Q: What does rev-vdW-DF2//r2SCAN+rVV10 give for the reaction Hf(NMe2)4 → C8H23HfN4* + H* (by C-H scission; Hf(NMe2)4 = tetrakis(dimethylamido)hafnium) on bare WC(0001), ending in W (0.88 nm² cell) (remark: r2SCAN+rVV10 missed its lab check on barriers; crowded by its periodic images)?
A: The activation barrier (from the adsorbed state) is 0.58 eV and the transition-state energy (relative to the separated reactants) is -3.01 eV.

Q: What does HSE06-D3(BJ)//r2SCAN+rVV10 with a ωB97M-V cluster correction give for the etch step (*N)2(*NH)HfF + H2O(g) → (*N)2HfF(OH)···*NH2 (H2O adding across the Hf-N back bond (to *NH); Hf in place of the reacting Si atom; the site also has a dative bond to *NH) on β-Si₃N₄(0001) with 6.0 × 10¹⁴ NH₂/cm² and 6.0 × 10¹⁴ NH/cm² (1.50 nm² cell) (remark: r2SCAN+rVV10 missed its lab check on barriers)?
A: The activation barrier (from the adsorbed state) is 0.59 eV, the transition-state energy (relative to the separated reactants) is -0.15 eV and the reverse barrier is 0.90 eV.

Q: What does HSE06-D3(BJ)//r2SCAN+rVV10 give for the reaction O-H* + Ru(cymene)(chd) → O-Ru(chd)(cymene·H)* (Ru(cymene)(chd) = (1,3-cyclohexadiene)(p-cymene)ruthenium) on methylated amorphous SiO2 (a model of SiOCH), with 2.8 Si-CH3 and 1.4 OH per nm² (1.45 nm² cell) (remark: r2SCAN+rVV10 missed its lab check on barriers; a lower path may exist; one patch of a glass that a learned potential made; the slab may have a lower form)?
A: The activation barrier (from the adsorbed state) is 1.87 eV and the transition-state energy (relative to the separated reactants) is 0.84 eV.

Q: What does HSE06-D3(BJ)//r2SCAN+rVV10 give for the reaction Hacac → acac* + H* (by O-H scission; Hacac = acetylacetone (enol)) on a-Al₂O₃ (7.2 OH/nm²) (1.11 nm² cell) (remark: r2SCAN+rVV10 missed its lab check on barriers; a lower path may exist; one patch of a glass that a learned potential made; the slab has a lower form)?
A: The activation barrier (from the adsorbed state) is 1.12 eV and the transition-state energy (relative to the separated reactants) is -0.27 eV.